{"formula": "iron disilicide (FeSi2)", "sg": "Cmce, no. 64", "xc": "r²SCAN", "E_f [eV atom⁻¹]": -0.29, "experiment": "formation enthalpy -18.6 kcal/mol, or -0.269 eV/atom (298 K)"}
{"formula": "Ni7Cu2", "sg": "P-62m", "case": "(10-10) surface, 5.9 Å film", "xc": "BEEF-vdW", "remark": "doubtful: it includes the strain energy of another functional's geometry", "γ_surf [J/m²]": 1.65}
{"formula": "Hf4ZrC5", "sg": "I4/m", "xc": "GGA-PBEsol", "cell volume per atom [A^3/atom]": 12.3}
{"formula": "NaLiTe (sodium lithium telluride)", "sg": "Pnma, no. 62", "case": "(010) surface, d_slab = 11.4 Å", "xc": "GGA-PBEsol", "computed band gap [eV]": 2.05}
{"formula": "Mg3N2", "sg": "Ia-3", "case": "Cr substituting for Mg, 1 in 24", "xc": "r²SCAN", "energy of substitution [eV]": 1.73}
{"formula": "Sc3AgAl3Ge2 (scandium silver aluminum germanide)", "sg": "P-62m, no. 189", "case": "(10-10) surface, d_slab = 17.5 Å", "xc": "LDA", "remark": "doubtful: it includes the strain energy of another functional's geometry", "γ_surf [J/m²]": 1.37}
{"formula": "ordered WS1.5Te0.5", "sg": "Cm, no. 8", "case": "isolated sheet, 3 monolayers", "xc": "r²SCAN+D3(BJ)", "remark": "doubtful", "electron work function [eV]": 5.87}
{"formula": "L12 Rh3Ta", "case": "W dopant on a Rh site, substituted fraction x = 1/24", "xc": "HSE12", "D(E) averaged from about 0.4 eV below to about 0.4 eV above E_F [states/eV per atom]": 0.311}
{"formula": "Ti3Hf3C2N4", "sg": "P4mm, no. 99", "case": "Se dopant on a N site (site 3 of 4), substituted fraction x = 1/16", "xc": "vdW-DF2", "D(E) averaged from about 0.4 eV below to about 0.4 eV above E_F [states/eV per atom]": 0.274}
{"formula": "Ni3MoAl2B4", "sg": "Cm", "xc": "vdW-DF", "remark": "doubtful: it includes the strain energy of another functional's geometry", "mixing enthalpy with respect to Cmmm Ni2AlB2 and Cmmm Mo2AlB2 [meV atom⁻¹]": 48.86}
{"formula": "Sc2AsS", "sg": "R-3m, no. 166", "xc": "OFR2", "D(E) averaged from about 0.4 eV below to about 0.4 eV above E_F [states/eV per atom]": 0.406}
{"formula": "CsCo2P2 (cesium cobalt phosphide)", "sg": "I4/mmm, no. 139", "case": "(100) surface, d_slab = 3.6 Å", "xc": "MGGAC", "electron work function [eV]": 4.09}